Computed values

formula & symmetry & method & atomic volume [A^3/atom] \\
\hline
monoclinic SbSO$_{3}$F & No. 11 & LDA & 15.4 \\
TiPt2Al & Fm-3m & HSE & 15.1 \\
orthorhombic ordered TiGe$_{0.5}$Si$_{0.5}$ & No. 51 & LDA & 16.6 \\
orthorhombic MgGePAs & No. 24 & PET-MAD-S 1.6+D3(BJ) (machine-learned potential) & 23.1 \\
Pt4Se3S5 & Pm & r2SCAN+D3(BJ) & 20.1 \\
trigonal C$_{3}$Ge$_{2}$Si & No. 156 & PBEsol+D3(BJ) & 11.3 \\
cubic ZrAgAu$_{4}$ & No. 216 & EAM (force field) & 18.7 \\
tetragonal Cs$_{5}$AuO$_{2}$Te & No. 123 & LAK & 40.3 \\